Simulation summary

[M08-SO] MgAg2SiTe4 (I-42m), -1.5% uniaxial strain along [110], other dimensions held: calculated minimum vertical band gap = 3.010 eV
[HSE03] InSiTe3 (P-31m), +3% shear strain between [11-20] and [1-100]: calculated minimum vertical band gap = 1.062 eV, median of the optical transition energies = 3.820 eV
[r2SCAN meta-GGA] monoclinic PbBi₂O₄ (C2/m): calculated minimum vertical band gap = 1.650 eV
[HSE06@PBE] PtO₂, ultrathin sheet, at the lattice parameters of SnO₂: calculated minimum vertical band gap = 3.638 eV
[TM] Sr4Zr3O10 (I4/mmm), +1% uniaxial strain along [100]: calculated minimum vertical band gap = 3.559 eV
[HSE06 hybrid DFT] monoclinic Cd₃Zn₄SSe₆ (Cm), +0.75% [010] uniaxial strain: calculated minimum vertical band gap = 1.933 eV, energy difference ΔE with respect to the unstrained lattice = 0.233 meV per atom, applied uniaxial stress (σ > 0 for tension) = 0.471 GPa
[HSE06 hybrid DFT] orthorhombic Ga₆AlPSb₆ (Imm2): calculated minimum vertical band gap = 0.935 eV, harmonic average of the effective mass of holes over crystal directions = 0.202 m₀
[B3PW91] rhombohedral La₂GeCl₂ (R3̄m), (0001) plane strained biaxially by +2.4%: calculated minimum vertical band gap = 1.596 eV